Computed values

compound	space group	system	theory	result
Hg₃Zn₅S₅Se₃	P3m1	-0.5% biaxial strain in the (0001) plane	SOGGA	mean atomic volume 22.2 A^3/atom
Ca₆VSO₇	F-43m	-	LAK	electron spin polarization in an energy window around EF 100 %; maximum local spin moment 1.037 μ_B
Co₂Ga₂Se₅	P-3m1	-	rVV10	mean atomic volume 21.5 A^3/atom
Co2Pd3Ni3	Pmmm	-	DFT-PBEsol	incompressibility 215 GPa